Calculated properties

1. B at the Cu/SiO2 coincidence phase boundary, (111) plane of Cu against the O-terminated (0001) plane of α-quartz SiO2, most stable interstitial site that displaces no host atom, one solute atom per 0.66 nm², matched at 4:1 surface cells, rotated by 0°, SiO2 strained by 2.8% and 2.8%: r2SCAN (remark: not checked against measurements; an idealized interface, with no sites tried inside the SiO2) solute trapping energy relative to an interstitial site in bulk Cu, negative if trapped -2.14 eV